Computed values

According to r²SCAN+rVV10, phenol adsorbed on bare molybdenum(110) (surface cell area 1.12 nm²) has a change in the cell's dipole moment on adsorption (positive if its positive end points outward) of 0.52 e Å, a change in work function on adsorption of -0.88 eV, a zero-point correction to the adsorption energy of -0.11 eV and a harmonic entropy of adsorption (250 °C, 1 bar) of -201 J/(mol K).
According to ωB97X-D3(BJ), gaseous SnHMe⁺ (doublet, rearranged, cation of: hydrido(methyl)tin) has a Sn-C distance of 2.752 Å.
According to CCSD(T)//ωB97X-D3(BJ), dissociative electron attachment to gas-phase OsBr3 yielding OsBr2⁻ + Br (remark: not checked against measurements) has a thermochemical threshold energy at 0 K of -0.36 eV.
At the rev-vdW-DF2 level, the solid-to-gas transition of Ir4F20 (molecular solid in P21/c, primitive cell of 2 formula units, assumed to pack like the corresponding rhodium compound) (remark: this method missed its lab check on differences between like compounds; probably too high, as the crystal has no thermal expansion or disorder; the crystal's vibrations may need more k-points) shows a sublimation entropy at 298 K and 1 bar of 259 J/(mol K).
At the HSE06 + transition-state theory with a kT/h prefactor level, a Si dangling bond (back-bonded to two Ge and one Si) near the HfO2/SiO2/Si0.75Ge0.25(001) interface with Si0.75Ge0.25 strained to Si (0.6 Å into the Si0.75Ge0.25 from interface 4, the lower (001) face of Si0.75Ge0.25 against SiO2, total charge +1, reaction: Si-H + H in a bond of the channel → bare Si + H2) (remark: one path at one site in one model; an end point may not be fully relaxed; the path dips below its end; this method missed its lab check) shows a log10 of the zero-point-corrected reverse rate per second (at 125 °C) of 10.8 and a log10 of the zero-point-corrected reverse rate per second (at 400 °C) of 11.9.
According to ωB97M-V/SMD//B3LYP-D4, hydrolytic cleavage of the germanium–silicon bond of the SiGe model compound Ge(OH)2F-SiH3 by H2O in an aqueous medium (in pure water, 3 extra waters treated explicitly, associative pathway other than the most favorable one found) (remark: this method missed its lab check; the vibrations don't confirm a saddle; ωB97M-V's barriers for Ge and SiGe are far above those from measured etch rates) has a Gibbs energy barrier at 25 °C (largest rise from the reactants or any minimum reached first) of 187.4 kJ/mol.
According to harmonic transition-state theory on r²SCAN+rVV10//rev-vdW-DF2, the reaction Ti(N(CH3)2)2(Cp)* → Ti(N(CH3)2)2* + (Cp)* on Al-terminated γ-TiAl(110) (remark: the same calculation in rev-vdW-DF2 missed its lab check on barriers; the saddle has no imaginary mode on a rigid slab; DFT didn't follow the whole path; the slab's lower magnetic state isn't used) has a log10 of the forward rate constant in s⁻¹ (200 °C) of -0.9, a log10 of the forward rate constant in s⁻¹ (300 °C) of 1.9 and a log10 of the forward rate constant in s⁻¹ (400 °C) of 3.8.
According to ωB97M-V//ωB97X-D3(BJ), the gas-phase dissociation AlMe2(OiPr)⁺ → AlMe2⁺ + OiPr (remark: not checked against measurements) has a dissociation energy at 0 K of 2.17 eV.
At the r²SCAN+rVV10//rev-vdW-DF2 level, H loss from cyclo[CH2CH2CH2CH2CH2]* to the surface, giving cyclo[CH2CH2CH2CH2CH]* + H*, on Hf/N-terminated HfN(100) (remark: the same calculation in rev-vdW-DF2 missed its lab check; the program warned about an electronic state) shows an activation barrier from the adsorbed reactant of 1.19 eV and an energy of the transition state relative to the gas-phase reactant of 0.60 eV.
At the ωB97M-V//r²SCAN+rVV10 level, dicarbonyl(methylcyclopentadienyl)(nitrosyl)molybdenum adsorbed on Si(100) (2×1) reconstructed surface with every dimer atom capped by one H (surface cell area 1.18 nm²) (remark: not checked against measurements) shows a molecular adsorption energy (negative if bound) of -0.71 eV.
According to ωB97X-D3(BJ), gaseous GeHI3 (name: triiodogermane) has a zero-point energy of 0.287 eV, a lowest harmonic wavenumber of 66 cm-1 and a highest harmonic wavenumber of 2215 cm-1.
At the optB88-vdW//rev-vdW-DF2 level, the surface reaction MoOCl4(ad) → MoOCl3(ad) + Cl(ad) on the Si termination of tetragonal MoSi2(112) in the presence of preadsorbed Si (16.9 atoms per nm²) (supercell area of 1.24 nm²) (remark: the same calculation in rev-vdW-DF2 missed its lab check on clean surfaces' barriers; the layer has a lower arrangement that the search missed; the saddle has no imaginary mode on a rigid slab; the surface itself rearranges; counts from the reactant's rearranged layer; the saddle is mainly another motion than the bond's breaking) shows an energy of the transition state relative to the gas-phase reactant of -2.67 eV and an energy of the transition state less that on the clean surface, both relative to the gas of 0.11 eV.